Relaxed structures from a DFT study of F on O's site next to La on Zr's site in ZrSiO4 (I41/amd)

They can include metastable forms, forms that only their symmetry keeps from distorting, and reference structures, such as a clean host or a free molecule. Many lattices were held, and may come from another functional. Learned potentials proposed many of the starting structures, and made any amorphous part.

A supercell with the defect (1 F, 1 La, 119 O, 30 Si and 29 Zr atoms, charge +1, net moment 1 μB), relaxed in HSE06:
180
Lattice="-9.9342 3.3114 -8.982 3.3114 9.9342 8.982 9.9342 -3.3114 -8.982" pbc="T T T"
O 0.011 0.441 -16.8
Si 0 1.655 -15.718
O -1.216 1.647 -14.64
O 1.217 1.665 -14.643
Zr -3.289 1.675 -14.24
O 3.321 -0.439 -13.793
O -0.054 3.738 -13.155
Zr -0.001 1.663 -12.722
O -2.1 1.631 -12.3
O -4.531 1.653 -12.347
O 2.089 1.668 -12.303
O 1.953 4.963 -11.688
Zr 6.635 -1.689 -11.23
Si -3.332 1.625 -11.239
Si 3.31 1.666 -11.227
Zr -0.046 4.953 -11.233
O 0.012 0.436 -10.804
O -0.017 2.865 -10.807
O -6.383 3.191 -10.439
O 3.319 0.441 -10.162
O -3.334 2.833 -10.149
O 3.298 2.872 -10.134
O 3.336 7.073 -10.14
Si 6.62 1.569 -9.728
Si 0.003 1.653 -9.728
Zr -3.29 4.94 -9.74
Zr 3.266 4.969 -9.703
O 5.41 -1.689 -9.306
O 7.847 -1.692 -9.306
O -5.455 4.913 -9.304
O -1.239 4.947 -9.303
O 1.193 4.959 -9.314
O 5.339 4.994 -9.135
O -1.22 1.638 -8.659
O 1.223 8.271 -8.664
O 5.405 1.63 -8.641
O 1.215 1.651 -8.647
Si 6.628 -1.671 -8.235
Zr -3.287 1.651 -8.208
Zr 3.311 1.658 -8.237
Si -6.701 4.964 -8.209
Si -0.013 4.952 -8.231
Zr 3.322 8.279 -8.233
O 3.32 -0.437 -7.857
O -3.32 3.73 -7.833
O 3.267 3.741 -7.791
O -3.354 6.151 -7.843
O 3.254 6.196 -7.799
O 6.642 -0.449 -7.161
O -6.671 3.74 -7.157
O 0.002 3.735 -7.157
O -6.61 6.189 -7.162
O -0.012 6.172 -7.163
O 6.644 3.74 -7.112
O 6.642 6.183 -7.086
Zr 0.007 8.269 -6.794
Zr 0.011 1.646 -6.733
Zr 6.613 1.654 -6.734
Si -3.327 4.945 -6.746
Si 3.296 4.971 -6.732
O -2.075 8.249 -6.386
O -4.535 8.262 -6.382
O -4.508 1.65 -6.294
O 2.092 1.619 -6.303
O 4.522 1.633 -6.302
O -2.078 1.66 -6.314
O 8.701 1.655 -6.329
O 2.101 8.3 -6.322
O 4.538 8.274 -6.316
O -4.546 4.917 -5.676
O -2.093 4.931 -5.69
O 4.519 4.981 -5.659
O 2.086 4.972 -5.643
O 8.728 4.969 -5.642
Si -3.304 8.245 -5.326
Si -3.289 1.646 -5.227
Si 3.306 1.639 -5.228
Si 9.908 1.648 -5.243
Zr -0.009 4.94 -5.248
Zr -6.624 4.971 -5.23
Zr 6.624 4.957 -5.221
Si 3.324 8.295 -5.249
O -0.007 0.436 -4.817
O 6.609 0.436 -4.817
O 0.011 2.868 -4.819
O 6.607 2.867 -4.809
O 0.081 7.047 -4.848
O -6.669 7.065 -4.836
O 6.628 7.06 -4.795
O 0.056 9.503 -4.842
O -3.29 9.549 -4.354
O -3.304 6.997 -4.308
O -3.29 2.859 -4.152
O 3.299 2.887 -4.177
O 9.888 2.868 -4.172
O 3.313 7.081 -4.166
O 3.323 9.505 -4.163
O 3.304 0.439 -4.106
Zr -3.316 4.945 -3.751
Zr 3.305 5.009 -3.763
Si -6.755 8.278 -3.756
Si 0.235 8.274 -3.844
Si -0.002 1.652 -3.744
Si 6.59 1.652 -3.738
Zr 9.942 4.949 -3.73
Si 6.643 8.282 -3.732
O -5.415 4.974 -3.334
O -1.208 4.975 -3.347
O 1.221 4.984 -3.309
O 5.394 4.965 -3.325
O 7.836 4.951 -3.321
F -1.064 8.259 -2.824
O 7.802 1.631 -2.655
O -1.206 1.651 -2.658
O 1.22 1.664 -2.67
O 5.38 1.679 -2.653
O 5.425 8.287 -2.66
O 7.856 8.269 -2.66
O -5.617 8.281 -2.62
O 1.277 8.284 -2.641
Zr 3.276 1.804 -2.274
Si 6.615 4.955 -2.251
Si -0.01 4.992 -2.246
La -3.399 8.327 -2.236
Zr 3.37 8.301 -2.238
O -3.301 6.035 -1.866
O -3.324 10.75 -1.922
O -3.313 3.647 -1.795
O 9.927 3.73 -1.833
O 3.309 3.805 -1.831
O 3.306 6.223 -1.83
O 9.949 6.16 -1.837
O 6.603 3.732 -1.174
O -0.014 3.779 -1.164
O -0.038 6.235 -1.185
O 6.619 6.172 -1.178
O -0.05 10.316 -1.196
Si 9.942 4.947 -0.764
Zr 6.65 8.279 -0.761
Zr -0.021 1.665 -0.748
Si 3.296 5.02 -0.746
Zr 0.079 8.276 -0.622
Si -3.261 11.702 -0.642
O 2.05 1.761 -0.32
O 2.126 8.285 -0.303
O 4.553 8.285 -0.326
O -2.015 8.31 -0.203
O -2.1 4.941 0.336
O 8.722 4.949 0.302
O 2.076 4.999 0.325
O 4.515 4.982 0.313
O -2.062 11.533 0.409
O -4.508 11.611 0.368
Zr 6.615 4.954 0.714
Zr -0.021 4.953 0.759
Si -3.294 8.283 0.811
Si 3.352 8.282 0.765
O 6.63 7.051 1.14
O -0.024 2.875 1.171
O 0.049 7.058 1.203
O 0.076 9.49 1.208
O 3.331 7.063 1.833
O 9.936 7.05 1.825
O 3.32 9.496 1.838
Zr 3.299 4.975 2.239
Si 6.632 8.281 2.189
Si 0.021 8.271 2.288
Zr -3.298 11.572 2.3
O 1.198 4.951 2.667
O 5.412 8.308 3.266
O 7.857 8.314 3.26
O 1.234 8.263 3.359
Zr 3.312 8.281 3.749
O 3.276 6.183 4.151
O 0.024 10.355 4.822
Zr 6.638 8.251 5.082
O 4.554 8.313 5.63
O 2.116 8.266 5.673
Si 3.347 8.282 6.734
O 3.363 9.502 7.811
